Compound & Case & Method & Remark & Result \\
\hline
clean Cu(111) & surface Cu atom (bonded to 9 Cu, and to C of the adsorbate; 0.1 Å above the adsorbate-free surface's top heavy atom; one of 3 alike) beside intact adsorbed CH3, adsorption density 1.14 nm⁻² & PBEsol ΔSCF on r²SCAN+rVV10 geometries & - & BE(Cu 2p3/2) relative to the Fermi edge with single-line experimental calibration 932.66 eV; XPS chemical shift of Cu 2p3/2 from the substrate component -0.15 eV \\
single Al interstitial in low-density amorphous SiO$_{2}$ & charge state q = 0, lowest-energy site per supercell, averaged over supercells & HSE06 on r²SCAN geometries & not checked against measurements; the glass is a bond-switching model & solution energy relative to a free Al atom -1.47 eV \\
clean 2×1-reconstructed Si(001) surface & band of the Si-Si stretch of Si bonded to three Cl and Si (mixed with the symmetric Si-Cl stretch of Cl bonded to Si; one mode per cell) at the reacting site after the step SiHCl3(g) → SiCl3* + H* (at the two atoms of one dimer (bare Si and bare Si)), simulation cell of 2.4 nm² & GGA-PBEsol & the product may have lower forms & average length of the stretching bonds 2.341 Å \\
an O vacancy near the interface of Al2O3 on cation-terminated In0.5Ga0.5As(001) & 0.8 Å into the amorphous Al2O3 from interface 2, the lower cation-terminated (001) face of In0.5Ga0.5As against Al2O3, at a site bonded to 1 Al + 1 Ga + 1 In & HISS & one site in one model; shallow levels aren't counted; includes a wider rearrangement of the stack; a lower structure may be missing & stable charge state at the VBM of In$_{0.5}$Ga$_{0.5}$As 2 e; equilibrium charge state with E$_{F}$ at the conduction band edge of In$_{0.5}$Ga$_{0.5}$As 0.00 e \\